Task: estimate the HSE result for Ga-site Rh in hexagonal gallium nitride (1/18 substitution).
Answer: computed widest gap near the Fermi level 1.173 eV, computed gap between filled and empty levels 0.000 eV, net spin moment of the cell 2 μB and largest spin moment on one atom 1.368 μB
In experiments on undoped GaN (P63mc), the band gap is 3.4 eV (bulk).

Task: estimate the r2SCAN+D3(BJ) result for Se substituting for N in AgBC4N4 [P-43m] (1 in 16).
Answer: substitution energy 2.88 eV